| Formula | Case | Theory | sum of net atomic Bader charges over the adsorbate [e] | Work function shift upon adsorption [eV] | Largest harmonic frequency of the adsorbed species [1/cm] |
|---|---|---|---|---|---|
| Ru(PF3)5 on Ru(0001) with 7.5 preadsorbed H atoms per nm² | 1.59 nm² cell | rev-vdW-DF2 | -0.09 | -0.13 | 908 |